{"formula": "Zn2Er", "sg": "Imma", "xc": "r2SCAN", "width of hyperbolic range [eV]": 0.00, "mean interband ε2 from 800 to 2500 nm": 40}
{"formula": "AuPdTe4", "sg": "P2/m", "xc": "r2SCAN+rVV10", "width of hyperbolic range [eV]": 0.00, "mean interband ε2 from 800 to 2500 nm": 49}